Computed values

PBEsol predicts that a Cd-on-Ga substitution in monoclinic Al1 Ga1 Li2 O4 (space group C2/m, #12) (1/4 substitution) has a substitution energy of 4.8 eV. r2SCAN+D3(BJ) gives Cl substituting for Se (site 2 of 4) in WSSe (space group P3m1) (1 in 12) (remark: doubtful: it includes the strain energy of another functional's geometry) a substitution energy of 1.0 eV. MACE-MPA-0 (machine-learned potential) gives a N-on-O substitution in tetragonal Hf1 O1 Si1 (space group P4/nmm, #129) (1/8 substitution) a substitution energy of 2.6 eV. PET-OMAD-S (machine-learned potential) predicts that an In-on-Si substitution (site 1 of 4) in orthorhombic C5 Ge1 Si6 (space group Pmm2, #25) (1/24 substitution) has a substitution energy of 2.1 eV. PBEsol gives a Te-on-I substitution in orthorhombic I1 K1 (space group Immm, #71) (-2.25% (110) epitaxial strain, dopant fraction 1/16) a substitution energy of 2.9 eV. PBEsol predicts that an Al-on-Si substitution (site 3 of 4) in monoclinic Co1 Ni3 Si4 (space group Pm, #6) (1/16 substitution) has a substitution energy of 0.3 eV. PBE gives a Cu-on-Zr substitution in tetragonal Hf1 O4 Zr1 (space group I4₁/a, #88) (1/4 substitution) (remark: doubtful: it includes the strain energy of another functional's geometry) a substitution energy of 11.1 eV. revPBE gives a Si-on-Ga substitution (next to 1 As and 3 P) in trigonal As1 Ga3 P1 Sb1 (space group P3m1, #156) (1/12 substitution) (remark: doubtful: it includes the strain energy of another functional's geometry) a substitution energy of 1.2 eV. PET-MAD-S 1.6 (machine-learned potential) predicts that Al substituting for Sc in YSc2N3 (space group C2/m) (1 in 10) has a substitution energy of 2.6 eV. r2SCAN+SOC gives a P-on-S substitution (site 2 of 2) in rhombohedral Pb4 S3 Se1 (space group R3̄m, #166) (1/12 substitution) (remark: doubtful: it includes the strain energy of another functional's geometry) a substitution energy of 1.8 eV. PBE predicts that a Sn-on-Bi substitution in rhombohedral Al2 Bi1 Lu1 O6 (space group R3, #146) (1/4 substitution) has a substitution energy of 0.4 eV. AM05 predicts that a Pb-on-Al substitution in rhombohedral Al1 Cd1 In1 O4 (space group R3m, #160) (1/4 substitution) (remark: doubtful: it includes the strain energy of another functional's geometry) has a substitution energy of 5.6 eV.